compound, space group, theory, average distance from the Sb site to its 3 nearest neighbors [angstrom]
In1 S1 Sb1, "P2₁/m, monoclinic", r²SCAN, 2.839